Computed values

When tetragonal SnAgZn2Pd4 (space group P4/mmm) is calculated with GAM (remark: doubtful: it relaxed to a cell whose proportions differ from the given one's by over 8%), the ΔEf is -0.49 eV/atom.

We ran AM05 on rhombohedral HfGa2MgO6 (space group R3) (remark: doubtful: it includes the strain energy of another functional's geometry) and found that its ΔEf is -2.48 eV/atom.

We ran r²SCAN on Pb3CdSe2Te2 (space group R3m) and found that its ΔEf is -0.56 eV/atom.

We ran GGA-PBEsol on NaGeSb (space group P63mc) and found that its ΔEf is -0.17 eV/atom.

We ran MACE-MPA-0 (machine-learned potential) on monoclinic Hg3MgS2SeTe (space group Cm) and found that its ΔEf is -0.41 eV/atom.

When trigonal Pt2HfS2Se4 (space group P3m1) is calculated with vdW-DF2 (remark: doubtful: it includes the strain energy of another functional's geometry), the ΔEf is -0.63 eV/atom.

We ran PET-OMAD-S (machine-learned potential) on Hf2ZrTaSi2 (space group Fmm2) and found that its ΔEf is -0.76 eV/atom.

We ran RPA@r²SCAN on trigonal LaLi2NaP2 (space group P-3m1) and found that its ΔEf is -1.05 eV/atom.